First-principles data

InGaZnO4 in the amorphous phase, Ga atom (neighbours O at 1.81, 1.82, 1.86 and 1.90 Å; nearest metal Zn at 3.09 Å; 2.46 Å from the defect) at interstitial H (charge +1; as a hydroxyl; nearest metals Ga at 2.5 Å, Ga at 2.6 Å, In at 2.6 Å, Ga at 2.9 Å and Zn at 3.1 Å)
functional: r2SCAN meta-GGA
remark: not checked against measurements; a learned potential made the glass; without the cell's charged background, about 0.2 eV higher per unit of positive charge; with the core hole its sign may differ
ΔEB(Ga 1s, initial state) with respect to the pristine-film Ga average: 0.21 eV
Ga 1s binding energy shift without final-state effects, relative to the same atom in the absence of the defect: 0.76 eV